crystal  space group  functional  polycrystalline shear modulus in the Voigt-Reuss-Hill approximation [GPa]  polycrystalline Young's modulus (Hill) [GPa]  single-crystal elastic constant C11 [GPa]  single-crystal elastic constant C12 [GPa]  single-crystal elastic constant C13 [GPa]  single-crystal elastic constant C33 [GPa]
tetragonal lead aluminum niobium oxide Pb₂AlNbO₆  P4/mmm, #123  PET-OMat-S (machine-learned potential)  94.87  239.6  305.0  103.7  110.3  258.6
rhombohedral potassium copper oxide KCu₃O₂  R3̄m, #166  SevenNet-l3i5 (machine-learned potential)  5.19  15.03  72.75  65.83  34.32  53.54